formula, symmetry, system, method, remark, result
"initially bare ZrN(100), after adsorbing 1.2 H per nm²", -, 0.84 nm² cell, RPBE//r2SCAN+rVV10, -, surface work function 2.96 eV; shift in work function (ΔΦ) caused by the surface modification 0.84 eV
cubic titanium mononitride, No. 225, "isolated [110] wire in vacuum, 1.58 nm in diameter,, 62-atom Ti31N31 repeat unit", r2SCAN, "this method missed its lab check on elements' work functions; magnetic here, unlike the bulk, perhaps spuriously", WF 4.08 eV
trigonal Ni2Al3, No. 164, "isolated [2-1-10] wire in vacuum, 1.08 nm in diameter,, 27-atom Al16Ni11 repeat unit", PBEsol on rescaled r2SCAN geometries, this method missed its lab check on elements' work functions, WF 4.19 eV
Ru(10-10) + 6.5 N/nm² (adsorbed on the bare surface), -, "periodic surface cell, 0.92 nm² in area", r2SCAN+rVV10, r2SCAN+rVV10's magnetism here may be an artefact; this method missed its lab check on level shifts, surface work function 5.66 eV; shift in work function (ΔΦ) caused by the surface modification 0.80 eV
cubic triniobium aluminide, No. 223, "free-standing (100) slab, 0.46 nm thick,, 3-layer slab, Al/Nb-terminated on both sides", RPBE on rescaled r2SCAN geometries, this method missed its lab check on elements' work functions, WF 4.04 eV
reconstructed C54 TiSi2(001) slab with 23.0 O per nm² adsorbed, -, "periodic surface cell, 1.57 nm² in area", RPBE//r2SCAN+rVV10, "a rebuilt layer, which a real surface needn't reach", surface work function 4.44 eV; shift in work function (ΔΦ) caused by the surface modification 0.14 eV
orthorhombic nickel monosilicide, No. 62, "isolated [001] wire in vacuum, 1.51 nm in diameter,, 84-atom Ni42Si42 repeat unit", RPBE on rescaled r2SCAN geometries, this method missed its lab check on elements' work functions; partly reconstructed from the ideal cut, WF 4.48 eV
orthorhombic hafnium disilicide, No. 63, "isolated [100] wire in vacuum, 1.48 nm in diameter,, 39-atom Hf13Si26 repeat unit", PBEsol on rescaled r2SCAN geometries, this method missed its lab check on elements' work functions; partly reconstructed from the ideal cut, WF 4.10 eV
adlayer of CO on Al/Cu-terminated θ-CuAl2(101), -, slab area 1.41 × 10⁻¹⁴ cm² per cell, rev-vdW-DF2, -, work function for an areal density of 0.7 adsorbates per nm² 4.62 eV; average net Bader charge on each adsorbate at 0.7 nm^-2 -2.18 e; work function for an areal density of 4.3 adsorbates per nm² 4.72 eV; average net Bader charge on each adsorbate at 4.3 nm^-2 -1.71 e
cubic metallic rhodium, No. 225, "free-standing (110) slab, 1.21 nm thick,, 9 atomic planes, ordered array of 9.8 H adatoms per nm² on the upper surface", PBEsol on rescaled r2SCAN geometries, this method missed its lab check on elements' work functions, "electron work function W, mean of the top and bottom sides 5.16 eV"
adlayer of RuCp on Al/Ru-terminated RuAl(110), -, slab area 1.77 × 10⁻¹⁴ cm² per cell, rev-vdW-DF2, -, work function for an areal density of 2.3 adsorbates per nm² 3.99 eV; average net Bader charge on each adsorbate at 2.3 nm^-2 -0.40 e; work function for an areal density of 2.8 adsorbates per nm² 3.81 eV; average net Bader charge on each adsorbate at 2.8 nm^-2 -0.33 e; work function for an areal density of 3.4 adsorbates per nm² 3.66 eV; average net Bader charge on each adsorbate at 3.4 nm^-2 -0.28 e
cubic Al2Sc, No. 227, "free-standing (111) slab, 0.65 nm thick,, 5 atomic layers thick, Al surface and Sc subsurface layers on each side, 1.64 Å apart before relaxation", RPBE on rescaled r2SCAN geometries, this method missed its lab check on elements' work functions, WF 4.33 eV
Au(100) + 17.8 S/nm² (adsorbed on the bare surface), -, "periodic surface cell, 1.34 nm² in area", RPBE//r2SCAN+rVV10, "a rebuilt layer, which a real surface needn't reach; r2SCAN+rVV10 missed its lab check on level shifts", surface work function 5.65 eV; shift in work function (ΔΦ) caused by the surface modification 0.80 eV
tetragonal tantalum monophosphide, No. 109, "free-standing (001) slab, 2.85 nm thick,, 20 atomic layers thick, inequivalent surfaces, Ta termination on top", PBEsol on rescaled r2SCAN geometries, this method missed its lab check on elements' work functions, "electron work function W, mean of the top and bottom sides 4.93 eV"
cubic cobalt monosilicide, No. 198, "free-standing (110) slab, 0.62 nm thick,, 12 atomic planes, Si termination top and bottom (termination plane 0.58 Å above the next Co/Si plane), top face covered by 3.7 O/nm² in an ordered layer", PBEsol on rescaled r2SCAN geometries, this method missed its lab check on elements' work functions, "electron work function W, mean of the top and bottom sides 5.48 eV"
Nb(110) + 19.6 O/nm² (adsorbed on the bare surface), -, "periodic surface cell, 0.92 nm² in area", RPBE//r2SCAN+rVV10, "a rebuilt layer, which a real surface needn't reach; r2SCAN+rVV10 missed its lab check on level shifts", surface work function 4.23 eV; shift in work function (ΔΦ) caused by the surface modification -0.16 eV
orthorhombic platinum monosilicide, No. 62, "free-standing (001) slab, 1.79 nm thick,, 24 atomic layers thick, Si surface and Pt subsurface layers on each side, 0.66 Å apart before relaxation", RPBE on rescaled r2SCAN geometries, this method missed its lab check on elements' work functions, WF 4.69 eV
tetragonal niobium monoarsenide, No. 109, "free-standing (001) slab, 4.12 nm thick,, 28 atomic layers thick, inequivalent surfaces, Nb termination on top", RPBE on rescaled r2SCAN geometries, this method missed its lab check on elements' work functions, "electron work function W, mean of the top and bottom sides 4.26 eV"
W(110) + 3.5 S/nm² (adsorbed on the bare surface), -, "periodic surface cell, 0.85 nm² in area", rev-vdW-DF2//r2SCAN+rVV10, r2SCAN+rVV10 missed its lab check on level shifts, surface work function 4.92 eV; shift in work function (ΔΦ) caused by the surface modification -0.08 eV
Co(0001) + 4.8 Cl/nm² (adsorbed on the bare surface), -, "periodic surface cell, 0.63 nm² in area", RPBE//r2SCAN+rVV10, r2SCAN+rVV10 missed its lab check on level shifts, surface work function 4.89 eV; shift in work function (ΔΦ) caused by the surface modification 0.07 eV
Ta2N, P-3m1, "free-standing 0.58 nm diameter [2-1-10] nanowire, 6 atoms per repeat, as Ta4N2", PBEsol on rescaled r2SCAN geometries, this method missed its lab check on elements' work functions, WF 3.76 eV
trigonal Pt2Al3, No. 164, "isolated [0001] wire in vacuum, 0.62 nm in diameter,, 10-atom Al6Pt4 repeat unit", RPBE on rescaled r2SCAN geometries, this method missed its lab check on elements' work functions; counted from a Fermi level inside its gap, WF 4.25 eV
Ag(111) + 13.9 S/nm² (adsorbed on the bare surface), -, "periodic surface cell, 0.86 nm² in area", rev-vdW-DF2//r2SCAN+rVV10, "a rebuilt layer, which a real surface needn't reach; r2SCAN+rVV10 missed its lab check on level shifts", surface work function 5.40 eV; shift in work function (ΔΦ) caused by the surface modification 0.67 eV
NO adlayer/Al-terminated D0₂₃-ZrAl3(110), -, slab area 1.47 × 10⁻¹⁴ cm² per cell, rev-vdW-DF2, the surface itself rearranges, work function for an areal density of 8.2 adsorbates per nm² 5.58 eV